| Crystal | Space group | System | Functional | Remark | Isotropic ¹⁷O hyperfine coupling a [MHz] | Axial ¹⁷O hyperfine coupling b (A∥ = a + 2b) [MHz] | Quadrupole coupling eQVzz/h of ¹⁷O [MHz] | Net spin on the atom (in its Voronoi cell) [electrons] |
|---|---|---|---|---|---|---|---|---|
| monoclinic HfO2 | P21/c, no. 14 | lanthanum dopant on a hafnium site (La_Hf), charge 0, spin 1/2, about C1 symmetry, nucleus: O with 3 Hf at 2.05 to 2.14 Å, 4.93 Å from the atom with the most spin | DD-PBE0 on HSE06 geometries | - | -2.10 | -2.69 | 0.76 | 0.015 |
| alpha-quartz SiO2 | P3221, no. 154 | fluorine dopant on an oxygen site paired with an arsenic dopant on a silicon site (F_O–As_Si), charge +1, spin 1/2, about C1 symmetry, nucleus: O with 2 Si at 1.61 to 1.63 Å, 3.13 Å from the atom with the most spin | PBEsol on HSE06 geometries | this charge is never the stable one | -4.05 | -1.77 | -4.93 | 0.014 |